{"formula": "regular Si-Si bond with an added S atom near the Si₄O₅N₂/Si(001) interface", "case": "0.1 angstroms inside the Si₄O₅N₂ (amorphous) from interface 2", "xc": "HISS", "remark": "one site in one model; one charge is only metastable; the passivant doesn't stay bonded at the defect; includes a wider rearrangement of the stack; the same calculation in HSE06 missed its lab check", "transition level above valence band of Si (0/-1) [eV]": 2.58, "transition level above valence band of Si (0/-2) [eV]": 1.97}
{"formula": "an O vacancy near the interface of HfO2/SiO2 on Si(001)", "case": "0.1 Å into the amorphous SiO2 from interface 3, the second interface of SiO2 with HfO2, at a site bonded to 3 Hf", "xc": "DFT-r2SCAN", "remark": "one site in one model; the same calculation in HSE06 missed its lab check", "transition level above valence band of Si (+1/0) [eV]": 0.15}
{"formula": "B at the Si site with added H near the SiO₂/Si(001) interface, interface structure 2", "case": "in the silicon, 8.0 Å away from interface 1", "xc": "DFT-HSE06", "remark": "one site in one model; one charge is only metastable; this method missed its lab check", "transition level above valence band of Si (0/-1) [eV]": 1.35}